Relaxed structures from a DFT study of these cases:
- an O vacancy with added N near the interface of amorphous HfO2 on amorphous SiO2
- an O vacancy near the interface of amorphous HfO2 on amorphous SiO2

They can include metastable forms and reference structures, such as a clean host or a free molecule. Learned potentials proposed many of the starting structures, and made any amorphous part.

A periodic cell (Hf40NO149Si35, net moment 1 μB), relaxed in r2SCAN:
225
Lattice="11 0 0 0 11 0 0 0 24.3671" pbc="T T T"
O 7.038 3.711 0.075
Si 7.988 2.388 0.188
Hf 8.045 7.366 0.158
Hf 3.321 10.775 0.215
O 1.211 3.274 0.565
O 0.809 8.745 0.577
O 7.012 1.274 0.918
Hf 4.336 7.613 0.897
O 9.303 2.811 1.085
Hf 10.6 4.618 1.155
O 6.25 8.021 1.219
O 1.646 0.274 1.267
O 9.051 8.731 1.396
Hf 10.817 10.416 1.395
O 8.724 5.848 1.505
Hf 7.261 10.098 1.468
O 3.982 0.909 1.866
O 3.449 9.289 1.867
O 8.996 0.156 1.987
Hf 2.224 2.108 2.071
O 0.662 5.864 2.284
O 4.158 3.393 2.526
O 3.451 6.716 2.472
Hf 5.647 1.968 2.698
O 0.152 1.385 2.894
O 5.83 10.807 2.905
O 7.371 3.024 2.976
O 0.203 9.135 3.005
Hf 9.235 1.89 3.114
O 9.816 4.127 3.233
Hf 7.905 4.979 3.221
Hf 1.633 7.632 3.216
O 7.543 9.126 3.285
O 1.506 3.453 3.416
Hf 9.34 8.276 3.406
Hf 3.709 10.463 3.493
O 5.985 5.519 3.636
Hf 4.017 5.103 3.677
O 2.537 1.016 3.917
Hf 0.392 4.982 4.339
O 8.351 6.67 4.343
O 8.165 0.595 4.37
O 10.924 7.092 4.402
O 2.746 8.764 4.463
O 5.358 1.7 4.632
O 2.199 5.981 4.587
Hf 6.657 10.104 4.804
Hf 1.126 1.975 5.008
O 10.011 2.321 5.17
O 4.67 10.188 5.207
O 3.895 3.902 5.327
O 9.312 9.087 5.303
O 7.646 4.429 5.448
O 6.161 8.19 5.457
O 4.488 6.31 5.574
O 0.317 0.146 5.683
Hf 6.551 6.234 5.707
O 1.287 3.881 5.832
O 10.179 5.289 6.035
Hf 9.223 0.302 6.072
Hf 4.129 8.387 6.136
Hf 9.847 7.297 6.22
Hf 4.464 2.218 6.35
O 2.439 1.653 6.616
Hf 9.079 3.602 6.576
Hf 2.764 5.166 6.59
N 7.302 10.614 6.738
O 8.316 1.814 7.094
O 8.06 6.81 7.066
O 0.48 8.031 7.134
Hf 0.846 10.073 7.24
O 2.796 9.726 7.346
O 3.161 7.032 7.457
O 4.871 0.598 7.563
O 5.919 2.918 7.612
O 9.828 10.299 7.771
O 3.427 3.7 7.944
O 5.093 8.759 7.899
O 10.991 3.037 8.003
O 1.262 5.505 8.035
O 5.837 5.785 8.066
Hf 6.761 1.013 8.28
Hf 1.833 2.254 8.503
O 8.788 4.24 8.485
O 0.899 0.465 8.694
Hf 1.68 7.41 8.808
Hf 7.795 6.046 8.95
Hf 4.027 10.352 8.954
Hf 5.11 4.026 9.248
Hf 10.822 4.628 9.226
O 9.794 6.495 9.254
Hf 4.907 7.379 9.335
O 3.322 1.287 9.519
O 8.452 1.157 9.647
O 0.434 8.941 9.591
O 6.093 10.457 9.612
O 3.189 8.495 9.668
Hf 10.098 10.811 9.735
O 6.943 7.61 9.811
O 3.796 5.795 9.921
O 5.965 2.223 10.076
O 6.872 4.651 10.202
O 1.388 3.541 10.267
O 1.073 6.276 10.508
Hf 7.978 2.939 10.592
O 9.063 9.278 10.653
O 9.844 3.72 10.899
Hf 10.411 7.68 10.896
O 3.99 3.65 11.021
Hf 7.056 9.358 11.006
O 10.842 0.908 11.149
O 5.125 8.329 11.295
O 3.892 10.588 11.267
Hf 4.193 1.675 11.399
Hf 2.592 5.074 11.453
Hf 0.276 2.626 11.893
O 8.977 6.644 11.909
Si 4.181 9.306 12.205
O 7.35 10.9 12.17
O 2.368 1.894 12.341
O 7.849 2.45 12.453
O 0.35 7.934 12.58
O 5.428 1.565 12.917
O 1.042 4.363 12.967
O 3.486 5.921 13.001
O 7.265 8.218 12.991
O 2.926 8.699 13.021
Si 6.996 1.196 13.056
Si 8.399 7.063 13.335
O 5.216 9.747 13.411
Si 1.846 1.441 13.844
O 0.321 1.934 13.781
O 1.968 10.869 14.006
Si 0.06 7.634 14.13
O 7.71 5.87 14.172
Si 6.165 8.679 14.159
O 9.655 4.177 14.256
O 9.456 7.809 14.32
Si 0.252 4.585 14.417
Si 4.321 6.052 14.37
O 5.361 7.317 14.421
Si 2.307 9.362 14.38
O 7.436 0.925 14.589
O 5.068 4.622 14.598
O 0.44 6.166 14.645
O 2.799 2.181 14.896
O 0.974 8.668 14.956
Si 8.411 4.767 15.142
O 7.043 9.392 15.316
O 3.402 9.322 15.566
O 7.227 3.815 15.744
O 3.467 6.3 15.745
O 0.713 3.907 15.81
Si 7.66 10.863 15.762
Si 5.609 3.921 15.963
O 4.95 2.467 16.276
O 9.21 10.915 16.265
Si 3.397 2.021 16.386
O 9.144 5.454 16.407
O 3.094 0.535 16.916
O 0.305 1.461 16.851
Si 3.359 9.962 17.048
O 6.833 0.297 17.072
Si 0.896 2.975 17.112
O 5.077 4.84 17.212
Si 4.205 6.221 17.195
O 2.5 2.95 17.369
O 5.32 7.371 17.439
Si 10.011 0.678 17.461
O 4.767 9.851 17.747
Si 8.944 5.738 17.976
O 2.356 9.105 17.978
O 9.148 1.832 18.241
O 7.633 6.588 18.198
Si 6.168 10.397 18.215
O 3.097 6.506 18.344
O 0.158 3.501 18.464
O 10.212 6.564 18.518
Si 6.445 7.545 18.59
O 7.017 9.062 18.57
O 10.389 10.606 18.62
O 8.71 4.363 18.782
Si 2.599 7.901 19.047
Si 9.69 3.126 19.067
O 5.965 0.297 19.519
O 1.221 7.619 19.776
Si 10.678 7.243 19.9
O 5.904 7.123 20.062
Si 9.89 10.218 20.118
O 3.654 8.398 20.189
O 9.867 8.608 20.237
O 8.413 10.786 20.431
Si 7.016 0.54 20.701
O 9.683 2.885 20.683
O 7.208 2.126 20.812
O 10.478 6.174 21.109
Si 4.726 7.568 21.083
O 10.893 10.901 21.196
Si 8.368 2.881 21.64
O 3.934 6.295 21.693
O 7.824 4.353 22.012
O 6.337 10.995 22.05
O 5.413 8.511 22.232
Si 0.419 0.346 22.65
O 0.982 1.884 22.599
O 1.029 7.515 22.639
O 5.207 4.242 22.658
Si 10.661 6.585 22.67
O 2.594 4.126 22.77
Si 3.877 5.157 22.864
O 8.552 2.069 23.05
Si 6.141 9.736 23.009
O 1.724 10.298 22.96
Si 6.691 4.651 23.147
O 9.418 7.457 23.151
Si 1.974 2.814 23.505
O 6.77 6.182 23.565
Si 1.59 8.694 23.558
O 10.77 5.336 23.705
O 3.191 8.63 23.841
O 7.513 9.347 23.781
O 10.442 0.051 23.873
O 3.108 1.802 24.077
O 3.928 5.933 24.273
O 5.275 10.259 24.297

A periodic cell (Hf40NO149Si35, charge +1), relaxed in r2SCAN:
225
Lattice="11 0 0 0 11 0 0 0 24.3671" pbc="T T T"
O 7.019 3.717 0.08
Hf 8.03 7.393 0.147
Si 7.982 2.402 0.187
Hf 3.284 10.786 0.224
O 1.185 3.303 0.555
O 0.781 8.743 0.57
O 7.001 1.288 0.934
Hf 4.327 7.644 0.898
O 9.293 2.831 1.087
Hf 10.593 4.647 1.15
O 1.597 0.304 1.267
O 6.239 8.045 1.262
O 9.015 8.738 1.435
Hf 10.79 10.407 1.36
O 8.709 5.843 1.459
Hf 7.239 10.098 1.518
O 3.955 0.926 1.859
O 3.393 9.309 1.896
O 8.999 0.173 1.989
Hf 2.208 2.138 2.042
O 0.644 5.92 2.291
O 4.164 3.422 2.494
O 3.431 6.739 2.466
Hf 5.641 1.986 2.628
O 0.149 1.463 2.941
O 5.777 10.816 2.923
O 7.351 3.058 2.962
O 0.197 9.174 3.014
Hf 9.211 1.913 3.114
O 9.799 4.179 3.228
Hf 7.89 5.007 3.157
Hf 1.612 7.671 3.201
O 1.52 3.519 3.381
O 7.539 9.223 3.366
Hf 9.315 8.349 3.452
Hf 3.708 10.498 3.512
Hf 4.003 5.129 3.63
O 5.965 5.563 3.592
O 2.524 1.044 3.896
Hf 0.384 5.019 4.327
O 8.313 6.706 4.306
O 8.158 0.651 4.378
O 10.915 7.134 4.423
O 2.766 8.769 4.488
O 5.364 1.714 4.581
O 2.199 6.001 4.591
Hf 1.069 1.992 4.939
Hf 6.594 10.212 4.904
O 9.961 2.393 5.16
O 3.921 3.902 5.307
O 4.581 10.306 5.334
O 7.59 4.461 5.437
O 6.07 8.252 5.44
O 9.294 9.105 5.37
O 4.484 6.309 5.572
Hf 6.551 6.293 5.624
O 0.252 0.216 5.693
O 1.298 3.879 5.809
O 10.177 5.318 6.027
Hf 9.096 0.376 6.145
Hf 4.091 8.395 6.135
Hf 4.453 2.247 6.244
Hf 9.842 7.334 6.236
O 2.443 1.63 6.542
Hf 9.048 3.662 6.53
Hf 2.772 5.174 6.556
N 7.16 10.751 6.777
O 8.03 6.821 7.048
O 0.47 8.106 7.128
Hf 0.841 10.16 7.225
O 8.448 1.903 7.267
O 3.165 7.011 7.47
O 2.771 9.655 7.452
O 5.9 2.823 7.583
O 9.874 10.375 7.809
O 3.43 3.689 7.909
O 4.562 0.763 7.968
O 0.015 3.055 7.951
O 1.249 5.503 7.991
O 5.073 8.708 7.981
O 5.841 5.743 8.097
Hf 6.846 0.982 8.312
Hf 1.777 2.324 8.36
O 8.849 4.278 8.484
Hf 1.623 7.398 8.748
O 1.021 0.5 8.764
Hf 7.819 6.037 8.924
O 3.697 1.195 9.117
Hf 4 10.046 9.101
Hf 5.14 3.967 9.232
Hf 10.831 4.643 9.226
O 9.83 6.529 9.211
Hf 4.937 7.238 9.36
O 0.443 8.948 9.639
O 8.466 1.103 9.703
O 6.066 10.447 9.674
O 3.146 8.307 9.752
Hf 10.144 10.753 9.786
O 3.858 5.669 9.949
O 6.943 7.552 9.857
O 6.008 2.201 10.127
O 1.429 3.473 10.205
O 6.91 4.602 10.17
O 1.071 6.203 10.477
Hf 8.04 2.919 10.604
O 9.069 9.24 10.67
O 9.905 3.687 10.886
Hf 10.428 7.647 10.915
O 3.975 3.517 10.963
Hf 7.07 9.337 11.02
O 10.837 0.851 11.208
O 5.101 8.36 11.251
O 3.79 10.571 11.255
Hf 4.372 1.615 11.413
Hf 2.603 5.003 11.446
Hf 0.35 2.576 11.868
O 8.982 6.618 11.9
Si 4.151 9.284 12.21
O 7.361 10.887 12.19
O 2.453 1.836 12.282
O 7.9 2.442 12.465
O 0.384 7.887 12.58
O 1.059 4.336 12.942
O 5.486 1.582 12.961
O 3.515 5.856 12.971
O 7.263 8.198 12.979
O 2.934 8.641 13.037
Si 7.069 1.188 13.084
Si 8.403 7.042 13.328
O 5.215 9.744 13.375
Si 1.933 1.409 13.804
O 0.409 1.906 13.75
O 2.049 10.837 13.985
Si 0.075 7.607 14.132
Si 6.158 8.669 14.144
O 9.667 4.161 14.247
O 7.717 5.851 14.166
O 9.469 7.793 14.298
Si 0.266 4.556 14.405
Si 4.333 6.02 14.356
O 5.349 7.308 14.379
Si 2.328 9.327 14.399
O 7.48 0.92 14.613
O 5.096 4.604 14.595
O 0.46 6.137 14.635
O 2.875 2.169 14.85
O 0.975 8.658 14.954
Si 8.428 4.756 15.142
O 7.032 9.386 15.296
O 3.425 9.276 15.579
O 3.472 6.278 15.722
O 7.247 3.806 15.751
O 0.729 3.866 15.785
Si 7.667 10.84 15.782
Si 5.628 3.913 15.972
O 4.978 2.456 16.283
O 9.211 10.877 16.286
Si 3.425 2.005 16.363
O 9.162 5.457 16.397
O 0.308 1.432 16.843
O 3.109 0.513 16.865
O 6.817 0.278 17.072
Si 0.905 2.944 17.1
Si 3.364 9.945 17.054
O 5.079 4.837 17.206
Si 4.203 6.217 17.182
O 2.51 2.922 17.34
O 5.316 7.371 17.419
Si 10.018 0.656 17.47
O 4.753 9.846 17.791
Si 8.94 5.732 17.968
O 2.339 9.101 17.971
O 9.158 1.813 18.246
O 7.609 6.555 18.181
Si 6.167 10.384 18.23
O 3.092 6.508 18.324
O 0.169 3.48 18.449
O 10.191 6.575 18.517
Si 6.44 7.535 18.577
O 7.026 9.047 18.553
O 10.393 10.586 18.627
O 8.721 4.349 18.763
Si 2.589 7.896 19.039
Si 9.7 3.115 19.061
O 5.976 0.281 19.535
O 1.215 7.601 19.769
Si 10.668 7.241 19.9
O 5.895 7.134 20.054
Si 9.89 10.214 20.127
O 3.64 8.4 20.181
O 9.867 8.607 20.257
O 8.416 10.784 20.452
Si 7.022 0.544 20.717
O 9.683 2.895 20.682
O 7.21 2.132 20.811
O 10.462 6.175 21.11
Si 4.72 7.584 21.077
O 10.904 10.91 21.185
Si 8.366 2.894 21.637
O 3.931 6.316 21.701
O 7.817 4.364 22.02
O 6.339 0.02 22.076
O 5.404 8.532 22.229
Si 0.409 0.363 22.639
O 0.972 1.901 22.596
O 1.018 7.533 22.624
O 5.196 4.258 22.667
Si 10.651 6.601 22.663
O 2.586 4.152 22.777
Si 3.873 5.18 22.87
Si 6.122 9.756 23.022
O 1.712 10.315 22.971
O 8.545 2.083 23.052
Si 6.682 4.663 23.151
O 9.415 7.479 23.158
Si 1.956 2.84 23.499
O 6.759 6.196 23.575
Si 1.573 8.704 23.551
O 10.77 5.359 23.706
O 7.487 9.363 23.809
O 10.419 0.057 23.851
O 3.169 8.645 23.855
O 3.077 1.83 24.106
O 3.93 5.961 24.282
O 5.236 10.259 24.308

A periodic cell (Hf40NO149Si35, charge +1), relaxed in r2SCAN:
225
Lattice="11 0 0 0 11 0 0 0 24.3671" pbc="T T T"
O 7.032 3.691 0.077
Hf 8.053 7.348 0.142
Si 7.989 2.374 0.174
Hf 3.337 10.748 0.219
O 0.819 8.687 0.526
O 1.203 3.258 0.569
O 7.023 1.263 0.937
Hf 4.363 7.591 0.901
O 9.315 2.815 1.056
Hf 10.618 4.626 1.132
O 1.65 0.227 1.294
O 6.277 8.02 1.254
Hf 10.841 10.327 1.318
O 9.052 8.693 1.415
O 8.747 5.815 1.486
Hf 7.287 10.082 1.474
O 9.06 0.15 1.885
O 3.996 0.888 1.866
O 3.464 9.266 1.861
Hf 2.233 2.083 2.062
O 0.673 5.848 2.302
O 4.199 3.383 2.537
O 3.461 6.699 2.477
Hf 5.664 1.959 2.684
O 0.209 1.421 2.94
O 5.831 10.791 2.915
Hf 9.293 1.879 3.029
O 7.39 3.012 2.954
O 0.217 9.087 2.994
O 9.837 4.093 3.247
Hf 7.916 4.94 3.182
Hf 1.661 7.597 3.241
O 7.601 9.216 3.345
O 1.573 3.458 3.431
Hf 9.348 8.27 3.41
Hf 3.705 10.44 3.493
O 6.009 5.543 3.578
Hf 4.04 5.091 3.675
O 2.6 1.033 3.925
O 8.27 0.585 4.258
Hf 0.417 4.946 4.339
O 8.346 6.676 4.315
O 10.925 7.049 4.439
O 2.777 8.75 4.467
O 2.225 5.966 4.602
O 5.469 1.666 4.65
Hf 6.647 10.286 4.807
Hf 1.193 1.973 5.026
O 10.059 2.242 5.234
O 4.656 10.239 5.231
O 9.364 9.083 5.342
O 3.969 3.91 5.353
O 7.617 4.423 5.415
O 4.549 6.37 5.543
O 6.225 8.326 5.497
Hf 6.595 6.338 5.588
O 0.481 0.072 5.681
O 1.32 3.879 5.844
Hf 9.421 0.188 5.885
O 10.115 5.178 6.031
Hf 9.864 7.224 6.235
Hf 4.163 8.421 6.16
Hf 4.52 2.2 6.355
Hf 8.997 3.535 6.52
O 2.498 1.674 6.627
Hf 2.801 5.156 6.601
N 7.395 0.131 6.687
O 8.06 1.529 6.799
O 8.04 6.783 7.04
O 0.482 7.979 7.133
Hf 0.874 10.012 7.311
O 3.172 7.024 7.448
O 2.818 9.714 7.351
O 4.843 0.576 7.609
O 5.928 2.914 7.675
O 9.845 10.416 7.723
O 5.099 8.772 7.939
O 10.971 2.958 8.002
O 3.443 3.702 7.97
O 1.266 5.463 8.02
O 5.786 5.776 8.162
Hf 6.645 1.051 8.443
O 8.731 4.165 8.416
Hf 1.85 2.246 8.516
O 0.965 0.428 8.743
Hf 1.694 7.355 8.82
Hf 7.762 6.021 8.939
Hf 3.979 10.342 9.011
Hf 10.801 4.58 9.181
O 9.773 6.45 9.2
Hf 5.072 4.056 9.303
Hf 4.903 7.376 9.359
O 0.417 8.921 9.516
O 8.446 1.23 9.579
O 3.341 1.309 9.554
O 3.164 8.487 9.678
O 6.049 10.464 9.672
Hf 10.075 10.848 9.708
O 6.951 7.608 9.804
O 3.74 5.81 9.938
O 5.946 2.247 10.15
O 6.882 4.656 10.238
O 1.367 3.529 10.253
O 1.034 6.263 10.5
Hf 7.973 2.966 10.636
O 9.055 9.298 10.6
O 9.833 3.747 10.883
Hf 10.387 7.672 10.854
Hf 7.058 9.336 11.04
O 10.776 0.932 11.14
O 3.966 3.667 11.071
O 5.113 8.329 11.3
O 3.855 10.586 11.292
Hf 4.161 1.682 11.451
Hf 2.555 5.08 11.487
Hf 0.252 2.634 11.903
O 8.945 6.664 11.867
Si 4.169 9.302 12.222
O 7.371 10.912 12.151
O 2.324 1.894 12.346
O 7.856 2.452 12.485
O 0.314 7.946 12.54
O 5.431 1.549 12.932
O 1.032 4.361 12.965
O 3.461 5.933 13.014
O 7.25 8.218 12.988
O 2.918 8.688 13.031
Si 7.002 1.187 13.068
Si 8.383 7.053 13.311
O 5.22 9.746 13.411
O 0.288 1.93 13.782
Si 1.812 1.436 13.856
O 1.952 10.865 13.994
O 7.697 5.851 14.134
Si 0.043 7.64 14.098
O 9.651 4.181 14.24
Si 6.157 8.674 14.173
O 9.439 7.797 14.293
Si 0.242 4.594 14.42
Si 4.306 6.051 14.381
O 5.353 7.313 14.422
Si 2.29 9.361 14.384
O 7.437 0.9 14.593
O 5.051 4.619 14.591
O 0.438 6.176 14.613
O 2.78 2.174 14.894
O 0.946 8.673 14.933
Si 8.398 4.761 15.123
O 7.046 9.377 15.324
O 3.384 9.32 15.567
O 7.217 3.806 15.72
O 0.707 3.92 15.808
O 3.458 6.299 15.757
Si 7.673 10.846 15.771
Si 5.6 3.913 15.953
O 9.227 10.904 16.25
O 4.944 2.456 16.257
Si 3.392 2.015 16.382
O 9.125 5.458 16.385
O 0.312 1.465 16.833
O 3.088 0.532 16.917
O 6.859 0.285 17.087
Si 0.899 2.979 17.108
Si 3.36 9.96 17.051
O 5.077 4.829 17.205
Si 4.204 6.21 17.204
Si 10.026 0.671 17.446
O 2.502 2.956 17.36
O 5.317 7.362 17.445
O 4.779 9.851 17.726
Si 8.939 5.726 17.961
O 2.368 9.098 17.987
O 9.162 1.816 18.236
O 7.628 6.569 18.201
Si 6.177 10.383 18.218
O 3.102 6.493 18.358
O 0.164 3.496 18.462
O 10.21 6.552 18.497
Si 6.445 7.53 18.595
O 7.019 9.045 18.578
O 10.406 10.59 18.596
O 8.712 4.347 18.762
Si 9.695 3.116 19.058
Si 2.602 7.891 19.053
O 5.973 0.273 19.529
O 1.217 7.609 19.766
Si 10.674 7.232 19.878
O 5.903 7.107 20.067
Si 9.909 10.207 20.094
O 3.651 8.388 20.203
O 9.864 8.598 20.22
O 8.443 10.795 20.426
Si 7.035 0.53 20.696
O 9.686 2.88 20.678
O 7.209 2.12 20.807
O 10.468 6.166 21.092
Si 4.73 7.558 21.088
O 10.942 10.876 21.157
Si 8.372 2.87 21.631
O 3.939 6.291 21.713
O 7.833 4.342 22.023
O 6.375 10.983 22.058
O 5.431 8.499 22.236
Si 0.461 0.321 22.608
O 1.011 1.864 22.586
Si 10.683 6.577 22.645
O 1.057 7.498 22.592
O 5.21 4.227 22.656
O 2.602 4.113 22.785
Si 3.885 5.144 22.871
O 1.769 10.278 22.946
O 8.55 2.049 23.042
Si 6.16 9.725 23.008
Si 6.692 4.633 23.147
O 9.446 7.442 23.161
Si 1.977 2.801 23.509
Si 1.628 8.662 23.517
O 6.768 6.164 23.58
O 10.809 5.334 23.691
O 10.478 0.009 23.824
O 3.219 8.601 23.84
O 7.528 9.327 23.793
O 3.095 1.793 24.124
O 3.945 5.91 24.289
O 5.292 10.249 24.299

A periodic cell (Hf40NO149Si35, charge +2, net moment 1 μB), relaxed in r2SCAN:
225
Lattice="11 0 0 0 11 0 0 0 24.3671" pbc="T T T"
O 7.013 3.705 0.09
Hf 8.029 7.375 0.139
Si 7.979 2.394 0.185
Hf 3.295 10.78 0.211
O 1.179 3.297 0.557
O 0.805 8.739 0.606
O 7.006 1.279 0.945
Hf 4.332 7.632 0.873
O 9.287 2.819 1.1
Hf 10.591 4.634 1.142
O 6.241 8.043 1.246
O 1.622 0.29 1.288
O 9.02 8.728 1.425
Hf 10.801 10.418 1.382
O 8.712 5.839 1.481
Hf 7.233 10.083 1.476
O 3.971 0.923 1.856
O 3.406 9.298 1.88
O 8.987 0.149 2.017
Hf 2.224 2.136 2.026
O 0.643 5.9 2.293
O 4.165 3.423 2.508
O 3.435 6.735 2.454
Hf 5.638 1.985 2.64
O 0.131 1.419 2.941
O 5.778 10.807 2.919
O 7.349 3.051 2.982
O 0.187 9.17 3.03
Hf 9.201 1.896 3.106
Hf 7.9 4.997 3.171
Hf 1.609 7.662 3.178
O 9.798 4.15 3.251
O 7.516 9.175 3.33
O 1.5 3.487 3.383
Hf 9.314 8.337 3.43
Hf 3.682 10.482 3.492
Hf 4.018 5.145 3.624
O 5.981 5.57 3.606
O 2.526 1.042 3.889
Hf 0.387 5.006 4.321
O 8.325 6.702 4.333
O 8.124 0.616 4.402
O 10.907 7.122 4.411
O 2.756 8.754 4.476
O 5.373 1.707 4.605
O 2.202 5.989 4.582
Hf 6.586 10.192 4.808
Hf 1.084 1.981 4.934
O 9.96 2.313 5.178
O 3.938 3.923 5.312
O 4.586 10.279 5.29
O 9.272 9.127 5.364
O 7.591 4.454 5.464
O 6.111 8.274 5.485
O 4.491 6.339 5.559
Hf 6.558 6.292 5.636
O 0.294 0.175 5.729
O 1.299 3.866 5.809
O 10.164 5.287 6.027
Hf 9.2 0.308 6.085
Hf 4.095 8.403 6.126
Hf 9.836 7.303 6.214
Hf 4.458 2.275 6.258
O 2.461 1.644 6.538
Hf 9.037 3.617 6.543
Hf 2.77 5.182 6.547
N 7.105 10.771 6.787
O 8.036 6.826 7.055
O 0.46 8.076 7.125
O 8.342 1.813 7.151
Hf 0.846 10.116 7.289
O 2.786 9.68 7.442
O 3.155 7.018 7.459
O 5.91 2.847 7.618
O 9.842 10.391 7.816
O 10.976 3.032 7.941
O 3.433 3.697 7.908
O 4.563 0.796 7.993
O 1.251 5.479 7.992
O 5.081 8.721 7.974
O 5.837 5.752 8.096
Hf 1.766 2.334 8.348
Hf 6.834 1.066 8.415
O 8.814 4.244 8.486
O 1.01 0.511 8.779
Hf 1.627 7.374 8.755
Hf 7.817 6.041 8.928
O 3.675 1.208 9.128
Hf 4.014 10.059 9.101
Hf 5.119 3.997 9.248
Hf 10.82 4.632 9.22
O 9.827 6.509 9.21
Hf 4.938 7.251 9.357
O 0.441 8.962 9.593
O 6.112 10.453 9.636
O 8.477 1.201 9.697
O 3.144 8.323 9.734
O 6.948 7.567 9.844
Hf 10.136 10.788 9.795
O 3.845 5.689 9.942
O 6.003 2.212 10.138
O 1.418 3.47 10.19
O 6.888 4.636 10.198
O 1.066 6.21 10.476
Hf 8.034 2.987 10.661
O 9.076 9.265 10.666
O 9.905 3.721 10.905
Hf 10.427 7.66 10.905
O 3.97 3.541 10.977
Hf 7.079 9.34 11.032
O 10.812 0.866 11.229
O 5.104 8.382 11.23
O 3.817 10.589 11.249
Hf 4.345 1.636 11.446
Hf 2.595 5.022 11.465
Hf 0.349 2.591 11.883
O 8.977 6.639 11.879
Si 4.163 9.299 12.211
O 7.349 10.927 12.152
O 2.438 1.847 12.288
O 7.88 2.474 12.505
O 0.382 7.897 12.564
O 1.071 4.345 12.943
O 5.473 1.592 12.978
O 3.517 5.876 12.971
O 7.269 8.211 12.974
O 2.939 8.658 13.025
Si 7.059 1.199 13.096
Si 8.406 7.047 13.319
O 5.234 9.75 13.369
Si 1.925 1.417 13.82
O 0.402 1.919 13.758
O 2.047 10.846 13.973
O 7.722 5.851 14.145
Si 0.081 7.615 14.123
O 9.677 4.174 14.236
Si 6.166 8.672 14.152
O 9.474 7.795 14.285
Si 0.273 4.567 14.413
Si 4.337 6.026 14.361
O 5.355 7.312 14.37
Si 2.331 9.337 14.393
O 7.485 0.897 14.608
O 5.094 4.606 14.586
O 0.475 6.149 14.623
O 2.874 2.179 14.852
O 0.976 8.671 14.939
Si 8.431 4.76 15.133
O 7.044 9.378 15.304
O 3.43 9.283 15.569
O 7.25 3.807 15.732
O 3.477 6.287 15.723
O 0.734 3.877 15.791
Si 7.68 10.832 15.791
Si 5.632 3.914 15.966
O 4.982 2.456 16.275
O 9.224 10.876 16.289
Si 3.429 2.009 16.367
O 9.162 5.464 16.386
O 0.315 1.439 16.843
O 3.107 0.515 16.857
Si 3.367 9.948 17.049
O 6.829 0.279 17.075
Si 0.911 2.951 17.106
O 5.085 4.839 17.199
Si 4.208 6.218 17.185
O 2.517 2.928 17.342
O 5.321 7.371 17.423
Si 10.029 0.658 17.475
O 4.761 9.849 17.773
Si 8.947 5.735 17.961
O 2.346 9.1 17.965
O 9.164 1.814 18.248
O 7.623 6.566 18.179
Si 6.169 10.386 18.23
O 3.095 6.506 18.325
O 0.174 3.484 18.454
O 10.206 6.568 18.509
Si 6.447 7.535 18.579
O 7.025 9.051 18.562
O 10.404 10.591 18.636
O 8.723 4.351 18.753
Si 2.592 7.896 19.037
Si 9.702 3.119 19.061
O 5.969 0.287 19.531
O 1.219 7.611 19.773
Si 10.675 7.24 19.892
O 5.902 7.127 20.055
Si 9.886 10.207 20.126
O 3.647 8.399 20.179
O 9.862 8.599 20.25
O 8.412 10.782 20.446
Si 7.019 0.544 20.709
O 9.681 2.901 20.683
O 7.208 2.131 20.818
O 10.473 6.171 21.105
Si 4.722 7.574 21.07
O 10.888 10.892 21.206
Si 8.366 2.892 21.637
O 3.932 6.306 21.695
O 7.815 4.359 22.032
O 6.336 0.012 22.069
O 5.403 8.515 22.236
Si 0.399 0.356 22.65
O 0.965 1.892 22.601
O 1.011 7.528 22.647
O 5.188 4.244 22.671
Si 10.649 6.592 22.657
O 2.576 4.145 22.771
Si 3.866 5.17 22.86
Si 6.125 9.745 23.008
O 1.703 10.312 22.992
O 8.549 2.08 23.056
Si 6.673 4.649 23.155
O 9.408 7.463 23.152
Si 1.948 2.837 23.493
O 6.747 6.18 23.593
Si 1.571 8.698 23.568
O 10.76 5.349 23.707
O 3.173 8.645 23.845
O 7.494 9.354 23.797
O 10.422 0.061 23.88
O 3.068 1.832 24.12
O 3.915 5.948 24.274
O 5.252 10.255 24.307
